Task: estimate the r2SCAN+rVV10//rev-vdW-DF2 result for the reaction Rh(EtCp)(cod)* → Rh(cyclo[C(CHCH3)CHCHCHCH])(cod)* + H* on Rh(211) precovered with 11.2 H per nm² (1.78 nm² cell, cod: 1,5-cyclooctadiene) (remark: the same calculation in rev-vdW-DF2 missed its lab check on clean surfaces' barriers; an adsorbate's ring lies on the surface, and has nearly left its metal; the slab's lower magnetic state isn't used).
Answer: reaction barrier measured from the adsorbed reactant 0.65 eV

Q: What does r2SCAN+rVV10 give for the reaction SiH3(NiPr2) → SiH3* + NiPr2* (dissociative adsorption) on Mo(110) with an ordered (2×1) O adlayer in triply coordinated sites at θ = 1/2 (1.12 nm² cell)?
A: The net Bader charge of the reacting Mo atom at the saddle point is 0.81 e, the net Bader charge of the reacting O atom at the saddle point is -1.43 e, the net Bader charge of the reacting Si atom at the saddle point is 2.89 e and the net Bader charge of the reacting N atom at the saddle point is -1.07 e.

Q: What does rev-vdW-DF2 on r2SCAN+rVV10 geometries give for one N2 molecule in amorphous Al3O3N (at one cell's bottleneck, in a ring of 6 Al, 1 N and 5 O atoms, centred 0.91 Å from the nearest atom of the undisturbed glass, closest contact N to Al 2.17 Å) (remark: not checked against measurements; a learned potential made the glass; bonds of the glass change; for the intact gas, which may also react with the glass)?
A: The permeation barrier (highest point on the lowest-barrier path through the glass, relative to the free gas) is 4.94 eV and the diffusion barrier (highest point on the lowest-barrier path through the glass, relative to the lowest-energy site) is 3.09 eV.

Task: estimate the r2SCAN with HSE06 band edges result for O(Se) in ordered Mg₀.₂₅Zn₀.₇₅Se (P4̄3m) (an ordered alloy).
Answer: only stable charge state 0.00 e

Q: What does harmonic transition-state theory on r2SCAN+rVV10//rev-vdW-DF2 give for the reaction AlH2(MeCp)* → AlH2* + (MeCp)* on Al-terminated D023-ZrAl3(110) (remark: the same calculation in rev-vdW-DF2 missed its lab check on barriers)?
A: The log₁₀ of the forward rate constant kf (s⁻¹) at 200 °C is 6.3, the log₁₀ of the forward rate constant kf (s⁻¹) at 300 °C is 7.5, the log₁₀ of the forward rate constant kf (s⁻¹) at 400 °C is 8.4, the base-10 logarithm of the per-site reverse rate constant in s⁻¹ at 300 °C and unit coverages is 10.7 and the log10 of the probability of reaction per surface impingement from the gas at 300 °C is 0.0.

Task: estimate the DFT (r2SCAN) result for interstitial hydrogen near the SiO₂/Si(111) heterointerface (3.4 Å into the amorphous SiO2 from interface 1, bonded to 1 O at charge +1, bonded to 1 Si at charge -1, Fermi level at the VBM of Si, against H2 molecules) (remark: one site in one model; its rebonding leaves an atom further out short of a bond; the H stays a proton, with its electrons on the stack's own atoms; not checked against measurements).
Answer: formation energy of the defect with charge q = 0 2.11 eV

Task: estimate the RPBE on rescaled r2SCAN geometries result for mode I cleavage on (0001) in Re (rhenium) (P6₃/mmc) (cut between atomic planes 2.23 Å apart) (remark: not checked against measurements; in r2SCAN the structure is unstable, or nearly so, even before it's strained).
Answer: rigid W_sep (both faces together, unrelaxed) 5.41 J/m² and σ_max of the rigid traction–separation curve (estimated at the r²SCAN peak position) 40.4 GPa

Q: What does r2SCAN ΔSCF on r2SCAN+rVV10 geometries give for an O atom (in C5H7CuO2; bonded to C and Cu; one of 2 alike) of the adsorbed product of the step Cu(acac)2 → Cu(acac)* + acac* on bare Ir(111) surface (coverage 0.98 per nm²) (remark: not checked against measurements; the product may have lower forms)?
A: The XPS chemical shift of O 1s vs. O bonded to 2 H in H₂O(g) (adsorbate-free surface work function added) is -3.35 eV, the oxygen 1s chemical shift (initial-state part, relative to oxygen bonded to 2 H in H₂O vapour, after adding the work function of the surface without adsorbates) is 1.15 eV and the final-state (FS) term of the O 1s CLS (ref. O bound to 2 H in H₂O gas, adsorbate-free surface WF added) is -4.50 eV.

Q: What does ωB97X-D3(BJ) give for the product complex for the gas-phase ligand-exchange reaction IrCl(CO)₃ + AlI₃ → IrI(CO)₃ + AlClI₂ (singlet)?
A: The relative entropy at 298 K and 1 bar (vs. separated reactants) is -175.6 J/(mol K), the length of the extra iridium-iodine bond connecting the two reaction partners is 2.76 Å, the Mayer bond index of the additional Ir–I bond joining the two reactants is 0.41 and the q_Hirshfeld (first reactant fragment) is -0.03 e.

Task: estimate the optB88-vdW//rev-vdW-DF2 result for the reaction HfCp(NH)* → Hf(Cp)* + NH* on Hf/N-terminated HfN(100) (remark: this method puts whole depositions too far uphill).
Answer: reaction energy for separately adsorbed reactants and products 2.00 eV

Task: estimate the PBE0-D3(BJ)/SMD//B3LYP-D4 result for Si-O cleavage by aqueous HO₂⁻ (O-O bond preserved) in a Si(OSiH₃)₂(OH)-OH cluster representing SiO₂ (3 further explicit waters, etchant at 1 mol/L, associative path) (remark: this method missed its lab check).
Answer: G_rel of the reactant complex (RC) at 25 °C, with the infinitely separated reactants set to zero -22.2 kJ/mol, G(TS1) − G(separated reactants) for Si–O formation at 25 °C 33.5 kJ/mol, ΔG for forming the first intermediate, an adduct, from the separate reactants at 25 °C 12.1 kJ/mol, ΔG(IM2) relative to isolated reactants (adduct, T = 25 °C) 47.2 kJ/mol, TS3 free energy vs. free reactants (Si-O bond rupture, 25 °C) 53.3 kJ/mol and Gibbs free energy change from the separated reactants to the product complex at 25 °C -4.7 kJ/mol

Q: What does CCSD(T)//ωB97X-D3(BJ) give for the gas-phase protolysis NbCl5 + PH3 → Nb(PH2)Cl4 + HCl (remark: the same calculation in ωB97M-V missed its lab check on activation energies; its basis overbinds saddles with such heavy atoms, so the barrier is probably too low)?
A: The ΔH‡ (298 K, singlet path, vs. separated reactants) is 83.2 kJ/mol.

Q: What does hybrid DFT (HSE06) give for C(O)–Liᵢ in quartz (silica) (P3₂21) (in its lowest form at each charge) (remark: not checked against measurements)?
A: The ΔEf (q = -1, EF = E_VBM) at a hydrostatic volume change ΔV/V0 = -1.5% is 40 meV, the ΔEf (q = -1, EF = E_VBM) at a hydrostatic volume change ΔV/V0 = +1.5% is -36 meV, the strain-induced shift in formation energy under -2% in-plane biaxial strain on (001), q = -1, EF = E_VBM is 102 meV, the strain-induced shift in formation energy under +2% in-plane biaxial strain on (001), q = -1, EF = E_VBM is -98 meV, the change in defect formation energy at -1% strain under uniaxial stress along [100] for charge state -1, most favorable orientation, Fermi level at the VBM is 4 meV and the change in defect formation energy at +1% strain under uniaxial stress along [100] for charge state -1, most favorable orientation, Fermi level at the VBM is -55 meV.

Q: What does ωB97M-V/SMD//B3LYP-D4 give for the aqueous hydrolysis of the Si–H bond of Si(OSiH₃)(SiH₃)₂–H with the help of H₃PO₄ (Si native oxide model cluster) (3 further explicit waters, etchant at 1 mol/L, associative path) (remark: this method missed its lab check)?
A: The gas-phase electronic energy component of the Gibbs free energy of activation at 25 °C is 44.6 kJ/mol, the continuum solvation contribution to the Gibbs energy of activation at 25 °C is 7.4 kJ/mol, the zero-point energy contribution to the Gibbs free energy of activation at 25 °C is -7.3 kJ/mol, the thermal enthalpy term in the activation free energy at 25 °C is -2.4 kJ/mol and the −TΔS‡ at 25 °C is 61.9 kJ/mol.

Task: estimate the hybrid DFT (HSE06) result for Ge_In defect near the interface between amorphous HfO₂ and the amorphous In₃GaZn₂O₈ beneath it (0.7 Å into the amorphous In3GaZn2O8 from interface 2, at a site bonded to 6 O) (remark: one site in one model).
Answer: total spin moment in charge state +1 0.00 Bohr magnetons, shortest bond length of the Ge atom, to O, charge state +1 1.790 Å and IAO partial charge on Ge (charge state +1) 1.53 e

Q: What does r2SCAN+rVV10 give for aniline adsorbed on β-Si3N4(0001) with 6.0 Si-H and 6.0 NH per nm² (coverage 0.67 per nm², intact)?
A: The distortion energy of the surface on adsorption is 0.01 eV, the adsorbate distortion energy is 0.00 eV, the adsorbate-surface interaction energy relative to the deformed fragments is -0.64 eV and the ΔEc,nl on adsorption (nonlocal dispersion term) is -0.33 eV.

Q: What does RPBE//r2SCAN+rVV10 give for the etch step (*Si)2(*SiH)Si(OH) + HF(g) + HF(g) → (*Si)2SiF(OH) + *SiH2 + HF(g) (HF breaking the Si-Si dimer bond, with a second HF as the proton's relay) on OH,H-co-terminated Si(100)-(2×1), one OH and one H per dimer, with same-side placement of every OH in the row (1.18 nm² cell) (remark: not checked against measurements; the surface is metastable, as it has a lower form)?
A: The ΔEco-ads of the two molecules prior to reaction (negative means binding) is -0.76 eV, the ΔEr from isolated reactants to desorbed products is -0.78 eV, the reaction energy ΔE = E(separated products) − E(separated reactants), best site found is -0.83 eV, the reaction energy from the separated reactants to the adsorbed products, before desorption is -1.04 eV and the E_des(product) is 0.26 eV.

Task: estimate the harmonic transition-state theory on RPBE//rev-vdW-DF2 result for the reaction Al(C2H5)(Cp)* → Al(C2H5)* + (Cp)* on Al/Cu-terminated η2-CuAl(001) (axes b < c < a).
Answer: log₁₀ of the forward rate constant kf (s⁻¹) at 200 °C 12.0, log₁₀ of the forward rate constant kf (s⁻¹) at 300 °C 12.0, log₁₀ of the forward rate constant kf (s⁻¹) at 400 °C 12.1 and base-10 logarithm of the per-site reverse rate constant in s⁻¹ at 300 °C and unit coverages 5.5

Task: estimate the r2SCAN ΔSCF on r2SCAN+rVV10 geometries result for an F atom (bonded to B) of intact adsorbed BF3 on aminated monoclinic HfO₂(001) slab with 3.8 NH₂ and 3.8 OH per nm², both in bridge sites (coverage 0.95 per nm²) (remark: its lab check passed, but had no case like this; the surface is metastable, as it has a lower form).
Answer: F 1s binding energy (referenced to the vacuum level of the adsorbate-free surface, calibrated to one measured line) 690.46 eV

Task: estimate the DFT (r2SCAN) result for Br migration by the interstitial mechanism in TiAl3 (I4/mmm) (at rest Br takes a site of Al and pushes that atom out) (remark: not checked against measurements).
Answer: diffusion barrier in the (001) plane without zero-point correction 1.13 eV and (001) in-plane migration barrier with zero-point correction 1.13 eV

Task: estimate the r2SCAN on HSE06 geometries result for C(N)–O(N) in BN (boron nitride) (F4̄3m) (charge +1, spin 1/2, about C1 symmetry, nucleus: B with 3 N at 1.56 to 1.59 Å and 1 C at 1.57 Å, 1.57 Å from the atom with the most spin) (remark: in a test radical the isotropic part was over 25% off the all-electron value).
Answer: isotropic component of the boron-11 hyperfine interaction -12.7 MHz and dipolar hyperfine coupling T of ¹¹B (A∥ = a_iso + 2T) 1.75 MHz

Task: estimate the HSE06 on r2SCAN geometries result for As on In's site at the P core of the 90° Shockley partial in InP (F-43m) (Burgers vector 1/6⟨112⟩, line along ⟨110⟩, glide plane (111), core structure: glide set, with the double-period reconstruction, one defect per 16.7 Å of line) (remark: the same calculation in r2SCAN missed its lab check in Si).
Answer: defect–dislocation interaction energy at EF = Eg/2 above the VBM, attraction counted as positive, charge 0 at the core and +1 in bulk 0.99 eV and defect–dislocation binding energy for q = 0, positive for attraction 1.23 eV

Q: What does PBEsol on r2SCAN geometries give for an extra In atom in amorphous La2O3 (charge +1, mean over cells) (remark: not checked against measurements; a learned potential made the glass; a lower path may be missing; the glass settles at the lowest site, which raises the barrier)?
A: The Em for migration 10 Å away from the lowest-energy site is 2.87 eV.

Q: What does HSE06 ΔSCF give for an O atom (bonded to 2 Si at 1.59 to 1.70 Å with an angle of 161°; 2.4 Å from the defect's centre; 0.4 Å into the Si0.75Ge0.25 from the interface) at a Ge vacancy (charge 0; 2.1 Å into the Si0.75Ge0.25 from the interface) in a stack of Si₀.₇₅Ge₀.₂₅(001)/SiO₂ heterostructure with the Si₀.₇₅Ge₀.₂₅ epitaxially strained to Si (remark: atoms' shifts narrowly missed their lab check; one small model of the interface; the alloy is an ordered stand-in; includes this model's interface dipole)?
A: The O 1s CLS vs. mean BE inside defect-free a-SiO₂ is -1.79 eV.